Computed values

- Ca4CrV3O12 (P-1): HSE06, on the structure from r2SCAN+U, of the electrons alone, at long wavelengths RI 2.456, n_max − n_min 0.094
- MnAl3Sb3Se (R3m), wavelength: 248: DFT-HSE06 HSE06 refractive index at 248 nm 2.60, Δn at 248 nm (HSE06 bands) 0.320
- Ac4Si3 (I-43d): DFT-r2SCAN bulk modulus K 45 GPa
- KAuTe (P63/mmc): DFT-HSE06 ρ_calc 6.30 g/cc, energy relative to competing phases -40 meV atom⁻¹
- Ni3Mo5Si6N12F12 (Pm): r2SCAN+rVV10 (remark: the magnetic order is undecided) largest atomic magnetic moment 1.70 μ_B, saturation magnetisation μ_0M_s 0.00 T, FM stabilisation energy against the most favourable competing order -44 meV per magnetic atom
- LiMgO (P-3m1): DFT-r2SCAN theoretical VBM–CBM gap 0.00 eV
- ordered Sn0.5Ge0.5Te0.5S0.5 (R3m), temperature: 300: r2SCAN+rVV10 lattice thermal conductivity along the most conductive direction at 300 K (BTE, r2SCAN) 2.38 W/m·K, κ_L (avg., isotopically pure, 300 K, r2SCAN-BTE) 1.99 W/m·K, four-phonon (4ph) share of scattering among the phonons responsible for heat transport at 300 K from the Peierls–Boltzmann equation in r2SCAN 8.3 %, phonon mean-free-path at a normalised accumulated thermal conductivity of 0.5 at 300 K (Peierls–Boltzmann equation, r²SCAN) 11.4 nm, phononic thermal conductivity κ_ph parallel to the crystallographic a axis at 300 K from the BTE at the r2SCAN level 2.38 W/m·K, b-axis κ_l at T = 300 K obtained by solving the BTE with the r²SCAN functional 2.38 W/m·K
- MnGeO4 (Cmmm): DFT-HSE06 largest atomic magnetic moment 2.56 μ_B, saturation magnetisation μ_0M_s 0.00 T, FM stabilisation energy against the most favourable competing order -4 meV per magnetic atom
- Mg2Pt3O8 (C2/m), temperature: 300: DFT-r2SCAN r2SCAN BTE lattice thermal conductivity along c at 300 K 40.47 W/m·K
- layered perovskite lanthanum dititanate (P2_1): DFT-r2SCAN electronic dielectric constant 5.17, min ω_opt(Γ) 37 cm-1, highest zone-centre vibrational frequency including the LO shift 823 cm-1, average frequency of the IR-active modes 80 cm-1
- Cs3Bi2NbV2O12 (Cc): DFT-r2SCAN magnetic moment per atom 0.00 μB/atom
- PbPoO3 (Pna2_1): HSE06 with spin-orbit coupling offset of the smallest direct gap above the band gap from the HSE06 hybrid functional with spin-orbit interaction 0.12 eV
- ZnPd3O7 (R-3): PBE0 average volume per atom 11.8 Å³ per atom
- CaSc3O5 (Cmcm): DFT-r2SCAN G 90 GPa, Young's modulus (Y) 228 GPa
- TlPb2InSe4 (C2/m): DFT-HSE06 theoretical E_g (direct) 1.07 eV
- SrCuPH (P4/nmm): r2SCAN+rVV10 bulk modulus K 61 GPa
- K2MgS2 (Ibam), temperature: 300: Boltzmann equation in the hybrid HSE06 average lattice thermal conductivity at 300 K from the Boltzmann transport equation (HSE06) 1.38 W/m·K, lowest principal lattice thermal conductivity (LTC) at 300 K from an HSE06 phonon BTE calculation 1.02 W/m·K, κ_L anisotropy (max/min) at 300 K from the HSE06 phonon BTE 1.89, average fractional linewidth Γ/ω at T = 300 K from the HSE06 phonon BTE 4.08 %, coherence (tunnelling) conductivity normalised to total κ_L at 300 K (HSE06 + BTE) 15.31 %
- CsCl-type TaMo, spin-orbit: if heavy: the Boltzmann equation for a metal (on r2SCAN's electron-phonon coupling, with PBEsol's spin-orbit correction) phonon-limited electrical resistivity at 300 K (r2SCAN, including any spin-orbit correction) 4.53 μΩ cm, lowest principal value of ρ_e-ph at 300 K from r2SCAN with any correction for spin-orbit interaction 4.53 μΩ cm, maximum-to-minimum directional resistivity ratio from r2SCAN with any spin-orbit coupling correction 1.00, electron mean free path λ at 300 K (r2SCAN, with any SOC correction) 16.7 nm, Drude momentum relaxation time of electrons at 300 K in r2SCAN, with any spin-orbit coupling correction included 17.4 fs, resistivity of a square wire of width 8 nm at 300 K 14.2 μΩ cm
- CaBeGe (P-6m2): DFT-r2SCAN ρ_calc 3.46 g/cc, energy relative to competing phases 34 meV atom⁻¹, energy of cohesion 3.73 eV per atom, DOS(E_F) 0.34 per eV per atom
- Cs2PtIr2Te6 (0001) (P-31m): r2SCAN+rVV10 (remark: may be polar) surface formation energy 0.64 J/m²
- AgBiTeSe (R3m), temperature: 300, bands: hse06, carriers: holes, doping: 19: AMSET without the carriers' screening of phonons (r2SCAN's bands fitted to HSE06's, with spin-orbit coupling) ratio of POP to total scattering rate for holes in the pristine crystal at T = 300 K 84 %, intrinsic hole–polar-phonon scattering rate at 300 K 36.3 per ps, electrical conductivity σ computed with AMSET for 10¹⁹ cm⁻³ hole doping at 300 K 282 S/cm, p-type Seebeck coefficient S (10¹⁹ cm⁻³, 300 K, AMSET) 309 μV K⁻¹
- Cu2In6O5Br5 (Immm): DFT-r2SCAN average volume per atom 21.6 Å³ per atom
- LiCaCuSiS4 (I-4): r2SCAN, for one domain at 0 K magnitude of the longitudinal piezoelectric coefficient d_33 along c 0.0 pC/N
- MgBe4S5 (I-4), temperature: 300: Boltzmann equation in r2SCAN+rVV10 r2SCAN BTE lattice thermal conductivity at 300 K, averaged over x, y and z 34.74 W/m·K, lowest directional κ_L at 300 K (r2SCAN+vdW) 33.9 W/m·K, lattice thermal conductivity anisotropy ratio κ_max/κ_min at 300 K (BTE, r2SCAN) 1.04, mean relative spectral width of the phonon modes at 300 K from Boltzmann transport theory at the r²SCAN level 0.52 %, fractional contribution of intermode tunnelling to κ_ph at T = 300 K from the phonon Boltzmann equation in r2SCAN 0.58 %